| Formula | Theory | E_coh (DMC) [eV/atom] |
|---|---|---|
| vacancy-ordered double perovskite Cs2TeBr6 | diffusion Monte Carlo on cohesion (with LDA's fixed nodes) | 2.57 |